First-principles data

SnSi3O8 (P3m1) by AM05 => calculated band gap 2.90 eV